| Formula | Space group | Theory | Remark | Energy relative to the composition-weighted average of GeSi3O8 and SnSi3O8 in their C2 forms [meV/atom] |
|---|---|---|---|---|
| SnGeSi6O16 | C2 | DFT-PBE | doubtful: it includes the strain energy of another functional's geometry | -0.040 |